First-principles data

We ran LAK on r2SCAN geometries on an O atom (bonded to 2 In, 1 Ga and 1 Zn at 1.89 to 2.29 Å) in amorphous InGaZnO4 generated with a cooling rate of 270 K/ps (quenched structure 3, no defects) (remark: such values missed their lab check; a learned potential made the glass; the sign means little, as η is near 1) and found that its ¹⁷O C_Q is 2.15 MHz.